Calculated properties

Within DFT-PBEsol, ZnCd2Se3 (P3m1) (-3% uniaxial strain along [0001], other dimensions held) is found to have an energy relative to the unstrained cell of 7.157 meV/atom and a uniaxial stress, positive in tension of -2.948 GPa.
antifluorite dilithium oxide (ε_biax = +1.6% in the (110) plane) was studied in r2SCAN-L, where its energy relative to the unstrained cell equals 2.841 meV/atom.
Within DFT-PBEsol, YScIn2N4 (P4mm) (uniaxial strain ε = -1% along [001]) is found to have an energy relative to the unstrained cell of 0.928 meV/atom and a uniaxial stress, positive in tension of -2.346 GPa.
Within rVV10, epsilon-indium(II) selenide (uniaxial strain ε = +0.5% along [11-20]) is found to have an energy relative to the unstrained cell of 0.117 meV/atom and a uniaxial stress, positive in tension of 0.245 GPa.
In4GaP3Sb2 (R3m) (ε_biax = +1.6% in the (11-20) plane) was studied in PET-OMAD-S (machine-learned potential), where its energy relative to the unstrained cell equals 4.166 meV/atom and its mean in-plane stress, positive in tension equals 1.473 GPa.
Within GFN1-xTB (tight binding), Si4GeSn3 (P2) (uniaxial strain ε = +2.4% along [001]) is found to have an energy relative to the unstrained cell of 2.649 meV/atom and a uniaxial stress, positive in tension of 1.475 GPa.
BeHF (I212121) (ε_biax = -2% in the (100) plane) was studied in rVV10, where its energy relative to the unstrained cell equals 2.447 meV/atom and its mean in-plane stress, positive in tension equals -1.468 GPa.
Ta2WO8 (Cm) (ε_biax = +0.75% in the (001) plane) was studied in SevenNet-0 (machine-learned potential) (remark: doubtful), where its energy relative to the unstrained cell equals 2.691 meV/atom and its mean in-plane stress, positive in tension equals 3.972 GPa.
Within DFT-PBEsol, CsRbSn2O3 (R-3m) (ε_biax = -2.4% in the (10-10) plane) is found to have an energy relative to the unstrained cell of 5.083 meV/atom and a mean in-plane stress, positive in tension of -1.446 GPa.
Within HSEsol+SOC, InGa3P3Sb (P3m1) (ε_biax = +1.6% in the (11-20) plane) is found to have an energy relative to the unstrained cell of 6.070 meV/atom and a mean in-plane stress, positive in tension of 2.591 GPa.
Within MACE-MPA-0 (machine-learned potential), ZrRu2Sn (Fm-3m) (ε_biax = -1% in the (001) plane) is found to have an energy relative to the unstrained cell of 2.944 meV/atom and a mean in-plane stress, positive in tension of -2.778 GPa.
Sn2Ge3S2Se3 (R3m) (-1.5% uniaxial strain along [0001]) was studied in r2SCAN+rVV10, where its energy relative to the unstrained cell equals 0.392 meV/atom and its uniaxial stress, positive in tension equals -0.368 GPa.
Within GAM, InGaBP3 (P63mc) (ε_biax = -3% in the (0001) plane) is found to have an energy relative to the unstrained cell of 21.19 meV/atom and a mean in-plane stress, positive in tension of -6.086 GPa.
Within Hartree-Fock, In6PSb5 (C222) (+2.25% shear, axes [100] and [010]) is found to have an energy relative to the unstrained cell of 2.566 meV/atom and a shear stress of 1.016 GPa.
CuAu-ordered GaAlAs2 (P-4m2) (-2.25% biaxial strain in the (100) plane, other dimensions held) was studied in GFN1-xTB (tight binding), where its energy relative to the unstrained cell equals 11.10 meV/atom and its mean in-plane stress, positive in tension equals -3.662 GPa.
Y2ScInN4 (Cmmm) (-3% axial strain along [010] at fixed cross-section) was studied in DFT-r2SCAN, where its energy relative to the unstrained cell equals 13.12 meV/atom and its uniaxial stress, positive in tension equals -10.70 GPa.
Ga3AlP4 (P-4m2) (ε_biax = -0.75% in the (001) plane) was studied in DFT-r2SCAN, where its energy relative to the unstrained cell equals 1.147 meV/atom and its mean in-plane stress, positive in tension equals -1.148 GPa.
KSr2O6I (R-3) (ε_biax = -0.75% in the (11-20) plane) was studied in DFT-PBEsol, where its energy relative to the unstrained cell equals 0.561 meV/atom and its mean in-plane stress, positive in tension equals -0.777 GPa.
CdI2-type hafnium(IV) selenide (uniaxial strain ε = -0.8% along [11-20]) was studied in PET-OMAD-S+D3(BJ) (machine-learned potential), where its energy relative to the unstrained cell equals 0.450 meV/atom and its uniaxial stress, positive in tension equals -0.803 GPa.
Within DFT-r2SCAN, YScAu2Ge2 (P3m1) (+1.6% biaxial strain in the (0001) plane) is found to have an energy relative to the unstrained cell of 7.459 meV/atom and a mean in-plane stress, positive in tension of 3.705 GPa.
Within DFT-PBEsol, Hg2Mg2Se3Te (P-4m2) (ε_biax = +1.6% in the (100) plane) is found to have an energy relative to the unstrained cell of 3.114 meV/atom and a mean in-plane stress, positive in tension of 1.098 GPa.
AgHg2InSe4 (I-42m) (-2% biaxial strain in the (001) plane) was studied in rev-vdW-DF2, where its energy relative to the unstrained cell equals 2.357 meV/atom and its mean in-plane stress, positive in tension equals -0.645 GPa.
Within DFT-PBEsol, zinc monoselenide (P3m1) (ε_biax = +1% in the (0001) plane) is found to have an energy relative to the unstrained cell of 1.799 meV/atom and a mean in-plane stress, positive in tension of 1.273 GPa.
Within DFT-r2SCAN, Sr4As2ClBr (P2/m) (-1% biaxial strain in the (100) plane) is found to have an energy relative to the unstrained cell of 1.410 meV/atom and a mean in-plane stress, positive in tension of -0.706 GPa.
Hf3ZrCN3 (Pm-3m) (ε_biax = +0.8% in the (110) plane) was studied in PET-OMat-S (machine-learned potential), where its energy relative to the unstrained cell equals 2.308 meV/atom and its mean in-plane stress, positive in tension equals 3.801 GPa.
Within optPBE-vdW, Sr2CN2F2 (P-3m1) (uniaxial strain ε = -0.5% along [1-100]) is found to have an energy relative to the unstrained cell of 0.125 meV/atom and a uniaxial stress, positive in tension of -0.327 GPa.
Within rSCAN, aluminium thiophosphate (I-4) (+1.5% equibiaxial strain in (001), other strain components zero) is found to have an energy relative to the unstrained cell of 1.391 meV/atom and a mean in-plane stress, positive in tension of 0.717 GPa.
Within DFT-PBEsol, Hg6ZnS2Se5 (R3m) (+1.12% shear, axes [0001] and [1-100]) is found to have an energy relative to the unstrained cell of 0.144 meV/atom and a shear stress of 0.154 GPa.
Within DFT-PBEsol, SrPdH4 (Immm) (+1.5% shear strain between [001] and [100]) is found to have an energy relative to the unstrained cell of 0.102 meV/atom and a shear stress of 0.185 GPa.
BaTeSe2 (P4mm) (ε_biax = -1% in the (001) plane) was studied in BEEF-vdW, where its energy relative to the unstrained cell equals 2.619 meV/atom and its mean in-plane stress, positive in tension equals -1.279 GPa.
MgPt2Ni (Cmmm) (+6.75% shear, axes [010] and [100]) was studied in MACE-MPA-0 (machine-learned potential), where its energy relative to the unstrained cell equals 19.44 meV/atom and its shear stress equals 6.389 GPa.
sodium yttrium oxide (P63/mmc) (uniaxial strain ε = -1% along [11-20]) was studied in DFT-r2SCAN, where its energy relative to the unstrained cell equals 0.921 meV/atom and its uniaxial stress, positive in tension equals -2.119 GPa.